Calculated properties

Sr2AuRhO6 in #12 was studied in r2SCAN meta-GGA, where its elastic constant (C44) equals 77.0 GPa, its elastic constant (C55) equals 22.3 GPa, its elastic constant (C66) equals 7.2 GPa, its elastic constant (C15) equals -3.4 GPa, its elastic constant (C25) equals 4.0 GPa and its elastic constant (C35) equals 26.3 GPa.
Within r2SCAN+rVV10, C10H12MnN2O8S2 in #14 is found to have a volume of 10 Å³ per atom.
Within r2SCAN meta-GGA, SrNi2In in R3m is found to have a reflectance (450 nm) of 49 %, a reflectance (550 nm) of 55 %, a reflectance (633 nm) of 61 % and a reflectance (650 nm) of 61 %.
La6IrPt2Br3 in #12 was studied in r2SCAN+rVV10, where its unscreened plasma energy of free electrons equals 2.53 eV, its least unscreened plasma energy over polarisations equals 1.16 eV, its lowest plasmon equals 10.63 eV, its sunlight absorbed by an opaque piece equals 59 %, its daylight through a 10 nm film equals 58 % and its width of hyperbolic range equals 0.10 eV.